Computed values

Compound	Space group	System	Functional	Remark	Result
Si<sub>5</sub>Sn<sub>3</sub>	R3, no. 146	-	SCAN	-	mean density of states in a window of roughly ±0.4 eV centred on E<sub>F</sub> 0.195 states/eV per atom
CdS<sub>2</sub>SeZn<sub>2</sub>(100) surface	Imm2, no. 44	7.9-Å-thick slab	HSE06@PBE	-	ionization energy 6.5 eV
Co<sub>4</sub>Ge<sub>3</sub>Si	R3, no. 146	substitutional Fe impurity at the Co site (Fe<sub>Co</sub>) (next to 6 Co, 6 Ge and 1 Si), -1% biaxial strain in the (0001) plane (cubic {111}), 25% Fe substitution	DFT (LDA)	-	total spin magnetic moment of the cell 0.923 μ_B; maximum spin magnetic moment on a single atom 0.414 μ_B
Cr<sub>2</sub>Si<sub>6</sub>W(001) surface	C222, no. 21	19.2-Å-thick slab	MACE-MPA-0 (machine-learned potential)	-	surface energy γ 1.7 J/m^2
MoNbSe<sub>8</sub>W<sub>2</sub>	Pmm2, no. 25	substitutional Te impurity at the Se site (Te<sub>Se</sub>) (next to 2 Mo and 1 W), site fraction 1/16	DFT-r2SCAN	doubtful	mean density of states in a window of roughly ±0.4 eV centred on E<sub>F</sub> 0.256 states/eV per atom
As<sub>3</sub>In<sub>6</sub>P<sub>2</sub>Sb	Cm, no. 8	-	PET-MAD-S 1.6 (machine-learned potential)	-	enthalpy of formation -0.3 eV atom⁻¹
Al<sub>2</sub>Ga	C2/c, no. 15	neutral Al antisite on the Ga site (Al<sub>Ga</sub>), supercell of 36 atoms, under gallium-rich conditions	DFT (LDA)	doubtful: it includes the strain energy of another functional's geometry	E<sub>f</sub> -0.1 eV
Cd<sub>4</sub>S<sub>3</sub>Te	R-3m, no. 166	substitutional Ga impurity at the Cd site (Ga<sub>Cd</sub>) (next to 6 S), site fraction 1/16	DFT-r2SCAN	-	substitutional energy 0.7 eV